When orthorhombic Rb2Pd3Se4 (Fddd, #70) is calculated with r2SCAN+rVV10, the modulus of rigidity (G) is 11 GPa and the modulus of elasticity in tension is 29 GPa.

We ran r2SCAN on hexagonal TiCr2AlC2 (P63/mmc, #194) and found that its modulus of rigidity (G) is 136 GPa and its modulus of elasticity in tension is 321 GPa. When TiCr2AlC2 (P63/mmc) is measured, the shear modulus is 133 GPa (ceramic) and the Young's modulus is 315 GPa (ceramic).

When tetragonal BaMn2Sb2 (I4/mmm, #139) is calculated with r2SCAN, the modulus of rigidity (G) is 21 GPa and the modulus of elasticity in tension is 53 GPa.

When orthorhombic Pd3Zn4 (Immm, #71) is calculated with r2SCAN, the modulus of rigidity (G) is 48 GPa and the modulus of elasticity in tension is 131 GPa.

When monoclinic HfTi4N4 (C2/m, #12) is calculated with r2SCAN, the modulus of rigidity (G) is 130 GPa and the modulus of elasticity in tension is 330 GPa.

We ran r2SCAN on orthorhombic VFeAs2 (Pmc21, #26) and found that its modulus of rigidity (G) is 70 GPa and its modulus of elasticity in tension is 166 GPa.

We ran r2SCAN on Dy9B5S21 (R3) and found that its modulus of rigidity (G) is 33 GPa and its modulus of elasticity in tension is 87 GPa.

We ran r2SCAN+rVV10 on rhombohedral HfH2Te (R3m, #160) and found that its modulus of rigidity (G) is 66 GPa and its modulus of elasticity in tension is 162 GPa.

We ran r2SCAN+rVV10 on chalcopyrite MgGeSb2 and found that its modulus of rigidity (G) is 20 GPa and its modulus of elasticity in tension is 53 GPa.

When hexagonal AuHg (P63/mmc, #194) is calculated with r2SCAN, the modulus of rigidity (G) is 11 GPa and the modulus of elasticity in tension is 33 GPa.

When tetragonal SrAu2S2 (I41/amd, #141) is calculated with r2SCAN, the modulus of rigidity (G) is 14 GPa and the modulus of elasticity in tension is 37 GPa.

We ran r2SCAN+rVV10 on monoclinic PbGeTe2 (Pm, #6) and found that its modulus of rigidity (G) is 17 GPa and its modulus of elasticity in tension is 45 GPa.

When monoclinic Cu11Mn13O32 (C2/m, #12) is calculated with r2SCAN+U, the modulus of rigidity (G) is 55 GPa and the modulus of elasticity in tension is 149 GPa.

We ran r2SCAN on orthorhombic TiWB3 (Cmcm, #63) and found that its modulus of rigidity (G) is 247 GPa and its modulus of elasticity in tension is 584 GPa.

When monoclinic Sb4O5Cl2 (P21/c, #14) is calculated with r2SCAN+rVV10, the modulus of rigidity (G) is 18 GPa and the modulus of elasticity in tension is 48 GPa.

When orthorhombic TiV2C (Cmcm, #63) is calculated with r2SCAN, the modulus of rigidity (G) is 122 GPa and the modulus of elasticity in tension is 311 GPa.